TiTaMn (space group Imma) was studied in r²SCAN, where its unsigned quadrupole coupling constant (QCC) of Ta equals 389 MHz, its highest-frequency Ta NQR line equals 74.9 MHz, its principal component of the electric field gradient at the manganese site equals -2.68 ×10²¹ V/m², its electric field gradient asymmetry η at the manganese nucleus equals 0.91, its unsigned quadrupole coupling constant (QCC) of Mn equals 21.4 MHz and its highest-frequency Mn NQR line equals 5.73 MHz.
Within r²SCAN, tetragonal Ir3Hf2Ca (space group P4/mmm, No. 123) is found to have an unsigned quadrupole coupling constant (QCC) of Hf of 43.9 MHz and a highest-frequency Hf NQR line of 9.42 MHz.
Within r²SCAN, tetragonal Al7PdLa2 (space group P-4m2, No. 115) is found to have an unsigned quadrupole coupling constant (QCC) of Pd of 49.7 MHz and a highest-frequency Pd NQR line of 14.9 MHz.
Within r²SCAN, ThCuSi (space group P-6m2) is found to have an unsigned quadrupole coupling constant (QCC) of Cu of 24.7 MHz, a highest-frequency Cu NQR line of 12.4 MHz, a principal component of the electric field gradient at the silicon site of -0.12 ×10²¹ V/m² and an electric field gradient asymmetry η at the silicon nucleus of 0.00.
Within r²SCAN, trigonal KCaBe2B2O6F (space group P-31c, No. 163) is found to have an unsigned quadrupole coupling constant (QCC) of O of 4.00 MHz, a highest-frequency O NQR line of 1.07 MHz, a principal component of the electric field gradient at the fluorine site of 9.40 ×10²¹ V/m² and an electric field gradient asymmetry η at the fluorine nucleus of 0.00.
trigonal PbLiKF6 (space group P-31c, No. 163) was studied in r²SCAN, where its unsigned quadrupole coupling constant (QCC) of Li equals 0.044 MHz, its highest-frequency Li NQR line equals 0.022 MHz, its principal component of the electric field gradient at the lead site equals 6.82 ×10²¹ V/m², its electric field gradient asymmetry η at the lead nucleus equals 0.00, its principal component of the electric field gradient at the fluorine site equals 12.7 ×10²¹ V/m² and its electric field gradient asymmetry η at the fluorine nucleus equals 0.14.
Mn2Pd4AlSn (space group R-3m) was studied in r²SCAN, where its unsigned quadrupole coupling constant (QCC) of Al equals 1.17 MHz, its highest-frequency Al NQR line equals 0.350 MHz, its principal component of the electric field gradient at the tin site equals -0.55 ×10²¹ V/m² and its electric field gradient asymmetry η at the tin nucleus equals 0.00.
monoclinic ZnPd8Mn2 (space group C2/m, No. 12) was studied in r²SCAN, where its unsigned quadrupole coupling constant (QCC) of Zn equals 2.93 MHz and its highest-frequency Zn NQR line equals 0.830 MHz.